Computed values

DFT-r2SCAN predicts that NiFeSi2 (space group P21, No. 4) (remark: the magnetic order is undecided) has a net moment of 0.0 μB per atom.

r²SCAN+rVV10 predicts that TlF3·H2O (space group Cm) has an energy of formation of -1.6 eV per atom.

DFT-r2SCAN gives Pr5Si4 (space group P6/mmm) an energy of formation of -0.7 eV per atom.

DFT-r2SCAN gives LiBaThZnSi2 (space group P3m1) an energy of formation of -0.5 eV per atom.

DFT-r2SCAN predicts that niobium(IV) oxide (space group P21/c, No. 14) has a density of 5.90 g/cm³, an energy above competing phases of -22 meV/atom and a cohesive energy of 6.83 eV/atom. In experiments on NbO2 (I41/a), the density is 5.9 g/cm³ (single crystal, 293 K). In experiments on NbO2 (tetragonal, I41/a), the cohesive energy is 6.9272 eV per atom (0 K).

DFT-r2SCAN predicts that RhNi2Y3Sb3 (space group Pnma, No. 62) has a volume of 20 Å³ per atom.

DFT-r2SCAN gives the Ti9O2N4(01-14) surface (space group P-3c1, No. 165) a work function of 3.0 eV.

r²SCAN+rVV10 gives the SnTeO4F2(001) surface (space group P-421m, No. 113) (against: GaN) a semilocal ionisation energy of 9.44 eV and a semilocal electron affinity of 7.22 eV.

r²SCAN+rVV10 predicts that orthorhombic mercury monoxide has a net moment of 0.0 μB per atom.

DFT-r2SCAN predicts that the weberite-type Ag2Te2O7(100) surface has a surface energy of 0.8 J/m².

DFT-r2SCAN predicts that Ca3SiO5 (space group I4/mcm) has an energy of formation of -3.2 eV per atom. Experimentally, Ca3SiO5 (phase not stated) has a formation enthalpy of -688.1 kcal/mol (single crystal, 298 K).

r²SCAN+D4 predicts that the Lu3SeS(001) surface (space group P4/nmm, No. 129) has a work function of 3.7 eV.

DFT-r2SCAN gives Zn10Mg10Ge2Si18AsN39 (space group P1, No. 1) a bulk modulus of 189 GPa.

DFT-r2SCAN gives MoBaO2F4 (space group P1, No. 1) a volume of 15 Å³ per atom.

DFT-r2SCAN predicts that W6Nb4Ta14GeS3 (space group P4mm, No. 99) has a net moment of 0.0 μB per atom.

DFT-r2SCAN gives CuRh7Ge8 (space group Cm, No. 8) a bulk modulus of 166 GPa.

r²SCAN+rVV10 gives La7BaAs6TeS (space group Pmmm, No. 47) a density of 5.88 g/cm³, an energy above competing phases of 55 meV/atom, a cohesive energy of 5.40 eV/atom and a states at Fermi level of 0.18 per eV per atom.

r²SCAN+rVV10 predicts that Sn2MgCa2Li2Te6 (space group R3m, No. 160) has an energy of formation of -1.1 eV per atom.

r²SCAN+rVV10 gives GaNdCl4 (space group I41/amd, No. 141) a volume of 27 Å³ per atom.

r²SCAN+rVV10 gives the In2GeS4(101) surface (space group Imma, No. 74) a surface energy of 0.4 J/m².

r²SCAN+rVV10 gives MoAs23Te24Se23Br (space group P1, No. 1) a volume of 29 Å³ per atom.

DFT-r2SCAN gives the dodecacalcium hepta-aluminate(100) surface (space group I-4, No. 82) (remark: may be polar) a surface energy of 1.2 J/m².

DFT-r2SCAN gives Al8Ga7CuNi16 (space group Cmm2, No. 35) a bulk modulus of 178 GPa.

DFT-r2SCAN gives a neutral vacant oxygen site in Ti4Sc3Mn5O16 (space group P2/m, No. 10) a change of the net moment by a vacancy of 0.00 μB.

r²SCAN+rVV10 gives Cs2RbCa2F7 (space group I4/mmm) a net moment of 0.0 μB per atom.

DFT-r2SCAN gives Au6Co3Ge5 (space group P-31m, No. 162) a density of 12.54 g/cm³, an energy above competing phases of 116 meV/atom, a cohesive energy of 3.77 eV/atom and a states at Fermi level of 0.34 per eV per atom.

r²SCAN+rVV10 gives the WBSe3(0001) surface (space group P-3m1, No. 164) an ionization potential of 5.0 eV.

r²SCAN+U+rVV10 predicts that the (001) surface of CuMoO4 (space group C2/m) has an ionization potential of 8.0 eV.

r²SCAN+rVV10 gives Zn2HgMgSe4 (space group I-42m, No. 121) an energy of the cheapest swap of two unlike atoms of -0.05 eV.

DFT-r2SCAN predicts that the Ga15V47TiBC16(001) surface (space group P1, No. 1) has a surface energy of 2.6 J/m².

DFT-r2SCAN gives the Tc2V3(110) surface (space group I4/mmm, No. 139) a surface energy of 3.2 J/m².

r²SCAN+rVV10 predicts that BiHgAs (space group P3m1, No. 156) has a density of 9.79 g/cm³, an energy above competing phases of 84 meV/atom, a cohesive energy of 2.06 eV/atom and a states at Fermi level of 0.27 per eV per atom.